the ligand exchange reaction [Pb(NH₃)₂(H₂O)₃]²⁺ + NH₃ → [Pb(NH₃)₃(H₂O)₂]²⁺ + H₂O in water was studied in r2SCAN-D4/SMD//B3LYP-D4 with 12 explicit outer waters (remark: the same calculation in ωB97M-V/SMD missed its lab check; the method's mean absolute error on like measurements is 2.9 log units), where its log K for binding at 25 °C equals 0.3. Within RPBE on rescaled r2SCAN geometries, the H-O pair (interstitial H and O off-centre on a vacant Ni site) in NiAl (space group Pm-3m) (CsCl type structure, 108-site supercell, 4.10 Å apart, sharing no host neighbours, H beside 2 Ni, O beside 4 Al and 1 Ni) (remark: not checked against measurements; the lone H has another site of nearly the same energy; may include binding to the vacancy beside O) is found to have an E_bind (> 0 attractive, < 0 repulsive) of 0.026 eV.